According to r2SCAN meta-GGA, TaMo5 (Cmmm) has a bulk resistivity times mean free path along the axis where the product is largest of 8.72 ×10⁻¹⁶ Ω m².
According to r2SCAN meta-GGA, La2PtSn (Amm2) has a bulk resistivity times mean free path along the axis where the product is largest of 89.2 ×10⁻¹⁶ Ω m².
At the r2SCAN meta-GGA level, orthorhombic Y₃Os (Pnma) shows a bulk resistivity times mean free path along the axis where the product is largest of 35.4 ×10⁻¹⁶ Ω m².
At the r2SCAN meta-GGA level, tetragonal Pd₆PtCu (P4/mmm) shows a bulk resistivity times mean free path along the axis where the product is largest of 10.9 ×10⁻¹⁶ Ω m² and a current spin polarization of 11 %.